With N12, we obtain for MgHfNi4 in F-43m a density of states within about 0.4 eV of the Fermi level of 0.725 states/eV per atom.
With GGA-PBEsol, we obtain for a neutral vacant Cu site (VCu) in BCuSc in Cmcm (30-atom cell) a density of states within about 0.4 eV of the Fermi level of 0.412 states/eV per atom.
Calculations on a neutral Se-on-Te antisite (site 7 of 7) in WV3SeTe7 in R3m (36-atom cell) with SOGGA yield a density of states within about 0.4 eV of the Fermi level of 0.484 states/eV per atom, a spin polarisation near the Fermi level of -16.14 %, a net spin moment of the cell of 7.952 μB and a largest spin moment on one atom of 0.927 μB.
Calculations on Zr2Pd9Al in P4/mmm with r²SCAN yield a density of states within about 0.4 eV of the Fermi level of 0.300 states/eV per atom.
Calculations on Mo substituting for Zr (next to 3 Si and 4 Zn) in Zr2ZnSi in C2 (1 in 14) with r²SCAN+rVV10 yield a density of states within about 0.4 eV of the Fermi level of 0.564 states/eV per atom.
With LAK, we obtain for AlO4W in Cmmm a density of states within about 0.4 eV of the Fermi level of 0.140 states/eV per atom.
Calculations on Y6RuSb2 in P-62m with MS1 yield a density of states within about 0.4 eV of the Fermi level of 0.957 states/eV per atom.
With GGA-PBEsol, we obtain for Au4Mg2Sn in C2/m a density of states within about 0.4 eV of the Fermi level of 0.300 states/eV per atom.
Calculations on Hg substituting for Li in MgLi3 in Pm-3m (1 in 24) with HSE06 yield a density of states within about 0.4 eV of the Fermi level of 0.331 states/eV per atom.
Calculations on an In atom occupying a Ni lattice site (InNi) in GeNiPd in P4/nmm (1 in 8) with GGA-PBEsol yield a density of states within about 0.4 eV of the Fermi level of 0.411 states/eV per atom.
Calculations on a Sb atom occupying a Si lattice site (SbSi) in C2SiTi3 in P63/mmc (1 in 8) with r²SCAN yield a density of states within about 0.4 eV of the Fermi level of 0.305 states/eV per atom.
Calculations on a Mg atom occupying a Mn lattice site (MgMn) in AsFeMn in F-43m (1 in 8) with vdW-DF2 (remark: doubtful) yield a density of states within about 0.4 eV of the Fermi level of 0.783 states/eV per atom, a spin polarisation near the Fermi level of 75.18 %, a net spin moment of the cell of 11 μB and a largest spin moment on one atom of 2.643 μB.
Calculations on Pt3PdNi7 in P1 with GGA-PBEsol yield a density of states within about 0.4 eV of the Fermi level of 1.466 states/eV per atom, a spin polarisation near the Fermi level of -52.08 % and a largest spin moment on one atom of 0.741 μB.
Calculations on neutral As on the Se site (AsSe) (site 2 of 3) in AsSe5Y6 in C2/m (36-atom cell) with GGA-PBEsol yield a density of states within about 0.4 eV of the Fermi level of 0.428 states/eV per atom.
Calculations on As substituting for P in Hf2PSe in R3m (25% As) with HSE06 yield a density of states within about 0.4 eV of the Fermi level of 0.486 states/eV per atom.
With r²SCAN+rVV10, we obtain for a K atom occupying a La lattice site (KLa) (3-fold site) in La5Pt2Sn in Fmmm (1 in 20) a density of states within about 0.4 eV of the Fermi level of 0.907 states/eV per atom.